According to TASK, interstitial H near the interface of amorphous Al2O3 on amorphous InGaZn4O7 (4.0 Å into the amorphous Al2O3 from interface 1, bonded to 1 O at charge +1, bonded to 2 Al at charge -1) (remark: one site in one model; one charge is only metastable; the same calculation in HSE06 missed its lab check) has a +1/-1 trap level above the valence band edge of amorphous InGaZn4O7 of 2.95 eV.
According to TASK, complex of one oxygen vacancy and 2 hydrogen atoms near the a-HfO2/a-InGaZn4O7 interface (0.6 Å into the a-InGaZn4O7 from interface 1) (remark: one site in one model; the passivant doesn't stay bonded at the defect; a nearby site is lower; a lower state of another sort isn't counted; the same calculation in HSE06 missed its lab check) has a +4/+2 trap level above the valence band edge of amorphous InGaZn4O7 of 1.16 eV.